DFT results

## AlInGa₂O₆ [R3]
MACE-MPA-0 (machine-learned potential) results
lowest zone-centre optic mode frequency (negative when imaginary): 140.4 1/cm

## In₃GaP₄ [P4̄3m]
PET-OMAD-S (machine-learned potential) results
Vickers hardness predicted by an empirical model: 4.854 GPa
polycrystalline longitudinal sound velocity: 4.866 km/s
polycrystalline shear wave velocity: 2.629 km/s
elastic-constant Debye temperature TD: 302.8 K

## Y2GeHfO7 [Cm]
LDA results
remark: doubtful: it includes the strain energy of another functional's geometry
formation energy per atom: -3.37 eV/atom

## CsSr2AsCl2 [P-6m2]
GGA-PBEsol results
mh* (harmonic average over directions): 0.687 m_0